PBEsol on HSE06 geometries gives Pt on Si's site in diamond cubic Si [Fd-3m] (charge +1, spin 1/2, about C3v symmetry, nucleus: Si with 4 Si at 2.35 to 2.37 Å, 6.04 Å from the atom with the most spin, mean of 3 alike) a Voronoi spin population of the atom of 0.036 electrons. DD-PBE0 on HSE06 geometries gives C on Si's site next to a vacancy of Si in alpha-quartz SiO2 [P3221] (charge -3, spin 1/2, about C1 symmetry, nucleus: Si with 4 O at 1.58 to 1.65 Å, 3.59 Å from the atom with the most spin) (remark: HSE06, which gave the structure, may spread the hole too far) a Voronoi spin population of the atom of 0.009 electrons.